Simulation summary

GGA-PBEsol run on amorphous SiO2 slab bearing 4.1 OH per square nanometer of surface, band of the O-H stretch of OH bonded to Si (2 modes per cell) at the reacting site before the step O-H* + SiMe3(OMe) → O-SiMe2(OMe)* + CH4, in-plane cell area of 1.5 nm² (remark: such values missed their lab check in r2SCAN+rVV10; one small patch, and a learned potential made the glass) finished: mean harmonic wavenumber weighted by IR intensity = 3740 cm-1
r2SCAN+rVV10 run on Si(100)-(2×1), with one H on each dimer atom, after adsorbing 2.5 HF per nm², 1.18 nm² cell (remark: a rebuilt layer, which a real surface needn't reach; this method missed its lab check on level shifts) finished: vacuum potential energy step change from the unmodified surface, relative to the deep-slab potential = 0.39 eV
r²SCAN run on Fe on Ga's site near the interface of Si3N4 on the polar faces of GaN, 3.2 Å into the GaN from interface 1, the Ga face, (0001), of GaN against Si3N4 (remark: one site in one model) finished: 0/-1 trap level above the GaN valence band edge = 2.22 eV
HSE06 on r2SCAN geometries run on amorphous Ga2O3, O atom (bonded to 3 Ga at 1.84 to 1.94 Å), quenched structure 6, no defects (remark: such values missed their lab check; a learned potential made the glass) finished: electric quadrupole coupling constant C_Q of the O-17 nucleus = 3.79 MHz
r2SCAN+rVV10 run on polar orthorhombic (Pca21) ZrO2 with Ge on 3.12% of the cation sites and Sn on 3.12% of the cation sites, stress-free, one quasi-random Zr30GeSnO64 cell, uniform polarization reversal with oxygen crossing the cation planes, through Pbcm finished: cell volume per cation at the saddle point = 32.85 Å3, calculated band gap E_g (at the transition state) = 4.1 eV
TASK on r2SCAN geometries run on C-substituted GaP (F-43m, 1.56% C occupancy on the P site, 3.9×10²⁰ cm⁻³), periodically repeated neutral dopants, lattice constants fixed at the undoped r2SCAN values, no SOC (remark: not checked against measurements) finished: no. of itinerant holes per dopant atom = 1
RPBE run on hcp-Ru STGB (10-12)[1-210] with Ar solute, 1 solute atom per 0.69 nm² (remark: only its sign in r2SCAN was checked against measurements) finished: Rice-Wang strengthening energy per solute atom (positive = strengthening, negative = embrittling), solute in its most stable site on either fracture surface = -7.52 eV
RPBE//r2SCAN+rVV10 run on CdF2(111), reaction Cd* + 2 F* + 2 SiI4(g) → Cd vacancy + CdI2(g) + 2 SiFI3(g) at a top Cd atom (originally bonded to 7 F), surface area of 1.50 nm² per cell (remark: r2SCAN+rVV10 missed its lab check on which materials etch) finished: overall reaction energy per removed atom = -0.87 eV